Simulation summary

A-La2O3, H hopping between interstitial positions, path: the lowest for long-range travel within one plane, charge +1 by r2SCAN (remark: a rival form or path lies close; not checked against measurements) → lowest principal component of the activation elastic dipole tensor, transition state minus the orientation average of the ground state (positive if the crystal expands) -7.8 eV, middle eigenvalue of ΔP = P_saddle − ⟨P_ground state⟩, with ⟨ ⟩ the average over orientations (positive for lattice expansion) -4.2 eV, ΔP_max, largest principal elastic dipole of the transition state after subtracting the orientation-averaged ground-state dipole (positive for dilatation of the crystal) 3.8 eV
ferroelectric orthorhombic HfO2, P hopping between interstitial positions, path: the lowest for long-range travel along one line, charge -1 by r2SCAN (remark: a rival form or path lies close; not checked against measurements) → lowest principal component of the activation elastic dipole tensor, transition state minus the orientation average of the ground state (positive if the crystal expands) -19.9 eV, middle eigenvalue of ΔP = P_saddle − ⟨P_ground state⟩, with ⟨ ⟩ the average over orientations (positive for lattice expansion) -3.1 eV, ΔP_max, largest principal elastic dipole of the transition state after subtracting the orientation-averaged ground-state dipole (positive for dilatation of the crystal) 13.2 eV
4H-SiC, Fe hopping between interstitial positions, path: the lowest for long-range travel within one plane, charge 0 by r2SCAN (remark: a rival form or path lies close; the supercell may bias an open shell's anisotropy; not checked against measurements) → lowest principal component of the activation elastic dipole tensor, transition state minus the orientation average of the ground state (positive if the crystal expands) -2.4 eV, middle eigenvalue of ΔP = P_saddle − ⟨P_ground state⟩, with ⟨ ⟩ the average over orientations (positive for lattice expansion) 6.8 eV, ΔP_max, largest principal elastic dipole of the transition state after subtracting the orientation-averaged ground-state dipole (positive for dilatation of the crystal) 18.1 eV
quartz (SiO2) (P3_221), Na hopping between interstitial positions, path: the lowest for long-range travel along one line, charge +1 by HSE06 (remark: not checked against measurements) → lowest principal component of the activation elastic dipole tensor, transition state minus the orientation average of the ground state (positive if the crystal expands) -2.1 eV, middle eigenvalue of ΔP = P_saddle − ⟨P_ground state⟩, with ⟨ ⟩ the average over orientations (positive for lattice expansion) 0.3 eV, ΔP_max, largest principal elastic dipole of the transition state after subtracting the orientation-averaged ground-state dipole (positive for dilatation of the crystal) 2.4 eV
zinc-blende AlAs, O hopping between interstitial positions, path: the lowest for long-range travel, charge 0 by PBEsol (remark: a rival form or path lies close; not checked against measurements) → lowest principal component of the activation elastic dipole tensor, transition state minus the orientation average of the ground state (positive if the crystal expands) -5.6 eV, middle eigenvalue of ΔP = P_saddle − ⟨P_ground state⟩, with ⟨ ⟩ the average over orientations (positive for lattice expansion) -4.7 eV, ΔP_max, largest principal elastic dipole of the transition state after subtracting the orientation-averaged ground-state dipole (positive for dilatation of the crystal) -1.9 eV
α-GaN, B hopping between interstitial positions, path: the lowest for long-range travel within one plane, charge +1 by r2SCAN (remark: a rival form or path lies close; not checked against measurements) → lowest principal component of the activation elastic dipole tensor, transition state minus the orientation average of the ground state (positive if the crystal expands) -18.3 eV, middle eigenvalue of ΔP = P_saddle − ⟨P_ground state⟩, with ⟨ ⟩ the average over orientations (positive for lattice expansion) -6.1 eV, ΔP_max, largest principal elastic dipole of the transition state after subtracting the orientation-averaged ground-state dipole (positive for dilatation of the crystal) 6.3 eV
Ag (Fm-3m), diffusion of the Cu_Ag-V_Ag complex, path: the lowest for long-range travel by r2SCAN (remark: a rival form or path lies close; the same calculation in PBEsol missed its lab check) → lowest principal component of the activation elastic dipole tensor, transition state minus the orientation average of the ground state (positive if the crystal expands) 0.1 eV, middle eigenvalue of ΔP = P_saddle − ⟨P_ground state⟩, with ⟨ ⟩ the average over orientations (positive for lattice expansion) 1.7 eV, ΔP_max, largest principal elastic dipole of the transition state after subtracting the orientation-averaged ground-state dipole (positive for dilatation of the crystal) 4.7 eV
diamond cubic Si, diffusion of the Sb_Si-V_Si complex, path: the lowest for long-range travel, charge +1 by r2SCAN (remark: a rival form or path lies close; this method missed its lab check) → lowest principal component of the activation elastic dipole tensor, transition state minus the orientation average of the ground state (positive if the crystal expands) -5.6 eV, middle eigenvalue of ΔP = P_saddle − ⟨P_ground state⟩, with ⟨ ⟩ the average over orientations (positive for lattice expansion) 3.3 eV, ΔP_max, largest principal elastic dipole of the transition state after subtracting the orientation-averaged ground-state dipole (positive for dilatation of the crystal) 5.6 eV